SevenNet-l3i5 (machine-learned potential) predicts that cubic MnIn12 (Im-3, #204) has an enthalpy of formation of 0.04 eV/atom. GGA-PBEsol predicts that monoclinic NiAg5In4 (C2/m, #12) has a Debye temperature derived from elastic moduli of 162.0 K.